First-principles data

Crystal	System	Functional	Remark	Result
La₂Si₂O₇ glass	reaction Si-O + H2O → Si-OH + H-O of one molecule with one Si-O bond, attack at Si with 4 O nearest neighbors, breaking a typical 1.59 Å bond to O, which has 1 Si and 2 La neighbors and bond angles of 95° and 119° with that bond	PBE0-D3(BJ) on r²SCAN+rVV10 geometries	a learned potential made the glass	calculated gamma-point energy gap of the simulation cell before exposure to the molecule 6.59 eV; calculated Eg (supercell, Γ, pre-reaction complex) 6.77 eV
calcium-doped HfO₂ in the polar Pca2_1 phase, Ca on 3.12% of cation sites with compensating V_O on 1.56% of O sites	(111)-oriented film at -3% epitaxial strain, biaxial, one Hf₃₁CaO₆₃ special quasirandom structure, uniform switching in which polar layers become spacers and vice versa	HSE06 on r²SCAN+rVV10 geometries	-	calculated electronic band gap (at the transition state) 5.4 eV
β-Si3N4(0001) with 6.0 NH2 and 6.0 NH per nm²	reaction N-H* + SiH3(NSi2H6) → N-SiH2(NSi2H6)* + H2 (first ligand exchange), 1.50 nm² cell	transition-state theory on rev-vdW-DF2//r²SCAN+rVV10	r2SCAN+rVV10 missed its lab check on barriers	common logarithm of the barrier-crossing frequency per free site, in s⁻¹, from the gas at 1 Torr and 100 °C -10.9; common logarithm of the barrier-crossing frequency per free site, in s⁻¹, from the gas at 1 Torr and 200 °C -8.9; common logarithm of the barrier-crossing frequency per free site, in s⁻¹, from the gas at 1 Torr and 300 °C -7.5; common logarithm of the barrier-crossing frequency per free site, in s⁻¹, from the gas at 1 Torr and 400 °C -6.6; log₁₀ of the first-order rate constant for reaction from the adsorbed state, in s⁻¹, at 100 °C -3.4; log₁₀ of the first-order rate constant for reaction from the adsorbed state, in s⁻¹, at 200 °C -0.4
non-crystalline In–Ga–Zn oxide with [In]:[Ga]:[Zn] = 2:1:3	O atom (bonded to 2 In and 2 Zn; 3.42 Å from the defect) at an O vacancy holding one H (charge +1; as H on metal; the missing O was bonded to 2 In and 2 Zn; nearest metals In at 1.9 Å, Zn at 1.9 Å, In at 2.4 Å, Zn at 2.4 Å and Zn at 3.7 Å)	DFT-r2SCAN	such values missed their lab check; a learned potential made the glass	¹⁷O NMR quadrupolar coupling parameter C_Q -1.29 MHz; quadrupolar asymmetry parameter ηQ 0.67
the aqueous reaction HF + Si(OH)(OSiH3)3 → SiF(OSiH3)3 + H2O	undissociated molecules at 1 mol/L in pure water, no explicit solvent	r²SCAN-D4/SMD//B3LYP-D4	checked against only a few measurements; the continuum hydrates HF too weakly	reaction free energy at 25 °C -34.5 kJ/mol
gas-phase ion-pair formation e⁻ + IrCp(N2) → Ir(N2)⁺ + Cp⁻ + e⁻	-	ωB97M-V//ωB97X-D3(BJ)	not checked against measurements; far from the other functionals	0 K thermochemical limit for the reaction 9.71 eV
Si solute at the (213̄1) twin boundary in hexagonal close-packed Ru	substitutional at a Ru site 1.7 Å from the GB plane, one solute per 0.93 nm²	DFT-r2SCAN	this method missed its lab check	ΔE_seg (bulk Ru substitutional reference, negative = exothermic segregation) -0.88 eV
adsorbed CH₃O on Rh(111) with preadsorbed Cl at 6.0 atoms/nm²	1.01 nm² of surface per periodic cell	RPBE//rev-vdW-DF2	the same calculation in rev-vdW-DF2 missed its lab check on clean surfaces	E_f [CH₄(g)/H₂O(g)/H₂(g) reference] 2.15 eV; change in adsorbate binding energy from the clean surface (positive = weakened, negative = strengthened) 0.48 eV
clean RuAl(110) surface	Cl atom (bonded to Si; one of 2 alike) of intact adsorbed SiCl4, adsorbed at a surface density of 1.00 × 10¹⁴ per cm²	r²SCAN+rVV10	at best metastable, as a reacted form is lower	r(Cl-Si) 2.02 angstrom; height relative to the topmost heavy atom of the surface before adsorption 5.5 angstrom
Kr + Os system (two neutral atoms in free space)	lowest-energy state found, zero impact parameter, as a function of c.m. collision energy	scalar-relativistic CCSD(T)	not checked against measurements; lacks spin-orbit coupling, which matters here	closest-approach distance at 1 eV 2.412 angstrom; closest-approach distance at 10 eV 1.739 angstrom; closest-approach distance at 30 eV 1.468 angstrom; closest-approach distance at 100 eV 1.183 angstrom
non-crystalline In–Ga–Zn oxide with [In]:[Ga]:[Zn] = 1:3:2	H atom (neighbours Ga at 1.69 Å (which has 3 O), In at 1.98 Å (4 O); nearest O at 2.69 and 2.77 Å) at an O vacancy holding one H (charge +1; as H on metal; the missing O was bonded to 2 In, 1 Ga and 1 Zn; nearest metals Ga at 1.7 Å, In at 2.1 Å, In at 2.6 Å, Zn at 2.6 Å and Ga at 3.7 Å)	LAK on r²SCAN geometries	such values missed their lab check, which had only other elements; a learned potential made the glass	²H quadrupolar coupling constant (C_Q) 0.063 MHz; quadrupolar asymmetry parameter ηQ 0.34
gas-phase addition of NH₃ to WOCl₄ to form W(NH₂)(OH)Cl₄	-	transition-state theory with Eckart tunneling on ωB97M-V//ωB97X-D3(BJ)	not checked against measurements; may be far slower at low pressure	decadic logarithm of the fraction of reactive collisions in the infinite-pressure limit at 100 °C -21.9; decadic logarithm of the fraction of reactive collisions in the infinite-pressure limit at 200 °C -18.2; decadic logarithm of the fraction of reactive collisions in the infinite-pressure limit at 300 °C -15.8; decadic logarithm of the fraction of reactive collisions in the infinite-pressure limit at 400 °C -14.0